DFT results

At the RPBE level, the F-doped Σ3 (111)[1-10] coherent twin grain boundary of fcc Al (1.21 solute atoms/nm²) (remark: the same calculation in r2SCAN missed its lab check; the solute's site lies off the boundary plane) shows an E_seg at the most stable site (reference: most stable site in bulk Al, negative = bound) of -0.04 eV.